DFT results

Calculations on tetragonal Cs<sub>2</sub>SnCl<sub>3</sub>I [I4mm] with DFT-PBEsol (remark: doubtful: two programs disagree under PBEsol) yield an ε<sub>∞</sub> (isotropic average) of 4.170 and a long-wavelength refractive index n<sub>∞</sub> averaged over polarisation directions of 2.042.